Calculated properties

VSi2 (P6222, #180), self-supporting film (orientation (0001), thickness 2.32 nm), 11-layer slab at 300 K, current in the [11-20] direction / RPBE on rescaled r²SCAN geometries (remark: not checked against measurements) / G_ball/W (ΔEF = -0.2 eV) 9.66 G₀/nm / G_ball/W (ΔEF = -0.1 eV) 8.46 G₀/nm / G_ball/W (ΔEF = +0.1 eV) 9.42 G₀/nm / G_ball/W (ΔEF = +0.2 eV) 8.56 G₀/nm